We ran HISS+SOC on rhombohedral ordered CdS0.75Te0.25(11-20) surface in R3m (slab thickness = 6.3 Å) and found that its computed smallest direct gap is 2.618 eV.